r2SCAN+rVV10//rev-vdW-DF2 gives the bond-breaking step Ir(CH2CHCH2)3* → Ir(CH2CHCH2)2(CH2CCH2)* + H* on oxygen-precovered iridium (111), 7.4 O nm⁻² (in-plane cell area 1.61 nm²) (remark: the same calculation in rev-vdW-DF2 missed its lab check on clean surfaces' barriers; the barrier may be far too high, as the path may not begin at the reactant's lowest pose; it binds differently on the clean surface) a change in transition-state energy from the clean surface, with both energies relative to the gas of 0.43 eV.
rev-vdW-DF2 predicts that the reaction Rh(acac)(CO)2* → Rh(acac)(CO)* + CO* on Rh(211) precovered with 7.3 CO per nm² (1.78 nm² cell, acac: acetylacetonate) (remark: this method missed its lab check on clean surfaces' barriers; it binds differently on the clean surface) has a change in transition-state energy from the clean surface, with both energies relative to the gas of 1.82 eV.
rev-vdW-DF2 predicts that the reaction Ti(N(CH3)2)3(Cp)* → Ti(cyclo[CCHCHCHCH])(N(CH3)2)3* + H* on Si-terminated C54-TiSi2(111) precovered with 17.6 Ti per nm² (1.82 nm² cell) (remark: this method missed its lab check on clean surfaces' barriers; the program warned about an electronic state; the clean surface was searched harder than the layer; it binds differently on the clean surface) has a change in transition-state energy from the clean surface, with both energies relative to the gas of -3.23 eV.
rev-vdW-DF2 gives Cl loss from TaCl5* to give TaCl4* and Cl* on the Al-terminated (110) facet of Al3Ta already carrying 4.3 I adatoms per nm² (in-plane cell area 1.4 nm²) (remark: this method missed its lab check on clean surfaces' barriers; it binds differently on the clean surface) a change in transition-state energy from the clean surface, with both energies relative to the gas of 1.82 eV.
RPBE//rev-vdW-DF2 gives the reaction SiH3Cl* → SiH2Cl* + H* on Si-terminated NiSi2(111) precovered with 9.5 Cl per nm² (1.15 nm² cell) (remark: the surface itself rearranges; the layer rearranges into a higher form than its reference, and a lower one may exist; it binds differently on the clean surface) a change in transition-state energy from the clean surface, with both energies relative to the gas of 2.10 eV.
optB88-vdW//rev-vdW-DF2 gives the reaction SiH4* → SiH3* + H* on Ru/Si-terminated CsCl-type RuSi(110) precovered with 14.4 Si per nm² (0.97 nm² cell) (remark: the same calculation in rev-vdW-DF2 missed its lab check on clean surfaces' barriers; the surface itself rearranges; it binds differently on the clean surface) a change in transition-state energy from the clean surface, with both energies relative to the gas of 1.66 eV.
rev-vdW-DF2 gives the bond-breaking step CH3CH2OH* → CH3CHOH* + hydrogen adatom on ruthenium (0001) with a preadsorbed CH2CHCH2 density of 2.9 nm⁻² (in-plane cell area 1.02 nm²) (remark: this method missed its lab check on clean surfaces' barriers; it binds differently on the clean surface) a change in transition-state energy from the clean surface, with both energies relative to the gas of 0.44 eV.
optB88-vdW//rev-vdW-DF2 gives the bond-breaking step MoOCl4* → MoOCl3* + Cl* on aluminum-precovered molybdenum (110), 14.3 Al nm⁻² (in-plane cell area 1.12 nm²) (remark: the same calculation in rev-vdW-DF2 missed its lab check on clean surfaces' barriers; the clean surface's value is doubtful) a change in transition-state energy from the clean surface, with both energies relative to the gas of 1.90 eV.
RPBE//rev-vdW-DF2 gives the reaction Si3H8* → SiH3SiH2* + SiH3* on Si-terminated TaSi2(10-12) precovered with 3.9 N(CH3)2 per nm² (in-plane cell area 1.53 nm²) (remark: the surface itself rearranges; the layer rearranges into a higher form than its reference, and a lower one may exist; only an estimate, as no saddle converged; it binds differently on the clean surface; the clean surface's value is doubtful) a change in transition-state energy from the clean surface, with both energies relative to the gas of 2.51 eV.
RPBE//rev-vdW-DF2 predicts that SiH3N(CH3)2* → N(CH3)2* + SiH3* on silicon-terminated tetragonal WSi2(112) with 4.8 preadsorbed CH3/nm² (in-plane cell area 1.24 nm²) (remark: the layer rearranges into a higher form than its reference, and a lower one may exist; it binds differently on the clean surface) has a change in transition-state energy from the clean surface, with both energies relative to the gas of 2.18 eV.
rev-vdW-DF2 gives AlH(CH3)2* dissociation to Al(CH3)2* and H* on the Al/Ir-terminated IrAl(110) surface at a preadsorbed CH3 coverage of 7.8 nm⁻² (in-plane cell area 1.02 nm²) (remark: this method missed its lab check on clean surfaces' barriers; the surface itself rearranges; the layer rearranges into a higher form than its reference, and a lower one may exist; the clean surface was searched harder than the layer; it binds differently on the clean surface; the clean surface's value is doubtful) a change in transition-state energy from the clean surface, with both energies relative to the gas of 2.87 eV.
r2SCAN+rVV10//rev-vdW-DF2 gives the reaction ScCp2Cl* + H* → ScCpCl* + CpH* on Al/Sc-terminated Al3Sc(111) precovered with 10.3 H per nm² (2.03 nm² cell) (remark: the same calculation in rev-vdW-DF2 missed its lab check on clean surfaces' barriers; only an estimate, as no saddle converged; the clean surface's cell may differ in width; the clean surface's value is doubtful; it binds differently on the clean surface) a change in transition-state energy from the clean surface, with both energies relative to the gas of 1.58 eV.